Calculated properties

| crystal | symmetry | case | method | substitution energy [eV] |
|---|---|---|---|---|
| cadmium gallate | Ama2 | N at the O position (N_O) (site 1 of 3), substituted fraction x = 1/24 | r²SCAN+D3(BJ) | 4.84 |